Calculated properties

reaction Ru(CH2CHCHCH2)(PhEt)(g) + 12 (CH3)2NNH2(g) → Ru(s) + 12 CH3NCH2(g) + 12 HCN(g) + 20 H2(g), PhEt: ethylbenzene; ωB97M(2) with measured sublimation enthalpies (remark: the same calculation in ωB97M-V missed its lab check); ΔH(298 K) of reaction 15.74 eV
the reaction Mo(N(CH3)2)4(g) + 4 (CH3)2NNH2(g) → Mo(s) + 4 CH3NCH2(g) + 8 HCN(g) + 14 H2(g); CCSD(T) with measured sublimation enthalpies; ΔH(298 K) of reaction 9.45 eV
reaction Ir(MeCp)(cod)(g) + 14 NH3(g) → Ir(s) + 14 HCN(g) + 47/2 H2(g), cod: 1,5-cyclooctadiene; CCSD(T) with measured sublimation enthalpies; ΔH(298 K) of reaction 24.10 eV
reaction 5 Al(C2H5)3(g) + 4 Ti(CH3)Cl3(g) → TiAl(s) + 4 Al(C2H5)2(CH3)(g) + 3 TiCl4(g) + 7/2 C2H4(g) + 7/2 C2H6(g); ωB97M-V with measured sublimation enthalpies and rev-vdW-DF2's formation energy of the solid (remark: this method missed its lab check); ΔH(298 K) of reaction -0.50 eV
reaction Rh(CH2CHCH2)(CO)2(g) + 1/2 CH3OH(g) → Rh(s) + CH3CHCH2(g) + 1/2 HCHO(g) + 2 CO(g); ωB97M(2) with measured sublimation enthalpies (remark: the same calculation in ωB97M-V missed its lab check); ΔH(298 K) of reaction 0.67 eV
reaction 2 Ni(iPr-dad)2(g) + 2 SiHCl3(g) → Ni2Si(s) + 2 iPr-dad(g) + SiCl4(g) + 2 CH3CHCH2(g) + 2 CH2CCH2(g) + 4 HCN(g) + 4 H2(g) + 2 HCl(g), iPr-dad: 1,4-diisopropyl-1,4-diazabutadiene; ωB97M-V with measured sublimation enthalpies and rev-vdW-DF2's formation energy of the solid (remark: this method missed its lab check); ΔH(298 K) of reaction 9.81 eV